DFT results

| Crystal | Theory | Remark | Result |
|---|---|---|---|
| cubic LaSb(100)/cubic BaS(100) interface, coincidence cell 2 | r²SCAN+rVV10 with HSE06 band edges | this method failed a lab check: a barrier's change between two metals on one substrate | n-type barrier height 1.13 eV; p-type barrier height 1.93 eV |
| cubic NiAl(110)/rhombohedral KNdS2(10-14) interface | r²SCAN+rVV10 with HSE06 band edges | this method failed a lab check: a barrier's change between two metals on one substrate; 4f levels left out | n-type barrier height 1.01 eV; p-type barrier height 2.07 eV |
| bcc Na(100)/tetragonal BaWO4(001) interface | r²SCAN+rVV10 with HSE06 band edges | this method failed a lab check: a barrier's change between two metals on one substrate | n-type barrier height 0.441 eV; p-type barrier height 5.77 eV |
| Ru(0001) in contact with YTaO4(−111) | r²SCAN+rVV10 with HSE06 band edges | - | n-type barrier height 1.96 eV |
| bcc Nb(110)/trigonal CaMg2As2(0001) interface, coincidence cell 3 | r²SCAN+rVV10 with HSE06 band edges | this method failed a lab check: a barrier's change between two metals on one substrate | n-type barrier height 0.476 eV; p-type barrier height 1.37 eV |
| cubic ScSe(100)/orthorhombic Sb2S3(100) interface | r²SCAN+rVV10 with HSE06 band edges | this method failed a lab check: a barrier's change between two metals on one substrate | n-type barrier height 0.111 eV; p-type barrier height 1.67 eV |
| Pm-3m ZrRh3(110) on R3c BiAlO3(11-20) | r²SCAN+rVV10 with HSE06 band edges | this method failed a lab check: a barrier's change between two metals on one substrate | n-type barrier height 1.08 eV; p-type barrier height 2.60 eV |
| cubic SrHg(100)/tetragonal Sr4As2O(001) interface | r²SCAN+rVV10 with HSE06 band edges | this method failed a lab check: a barrier's change between two metals on one substrate | n-type barrier height 0.580 eV; p-type barrier height 1.17 eV |